When a polar o-phase (Pca21) Hf0.5Zr0.5O2 (101) film with 8 layers of metal ions and vacuum on both sides (polar axis c, Hf and Zr in alternate planes, at -3% biaxial strain, bare, faces named by its polarization as cut) is calculated with one-shot HSE06 on r2SCAN+rVV10 orbitals and geometries (remark: not checked against measurements), the energy of the equally strained crystal that it was cut from relative to the bulk monoclinic (P21/c) phase without strain is 144.4 meV per cation.
We ran one-shot HSE06 on r2SCAN+rVV10 orbitals and geometries on a polar o-phase (Pca21) HfO2 (001) film with 6 layers of metal ions and vacuum on both sides (polar axis c, at +1.5% biaxial strain, bare, faces named by its polarization as cut) (remark: not checked against measurements) and found that its energy of the equally strained crystal that it was cut from relative to the bulk monoclinic (P21/c) phase without strain is 91.8 meV per cation.
We ran one-shot HSE06 on r2SCAN+rVV10 orbitals and geometries on a (111)-cut slab of cubic ZrO2 (P-43m) with 5 cationic layers and vacuum on both sides (at -6% biaxial strain, bare, held to its symmetry) (remark: not checked against measurements) and found that its energy of the equally strained crystal that it was cut from relative to the bulk monoclinic (P21/c) phase without strain is 284.8 meV per cation.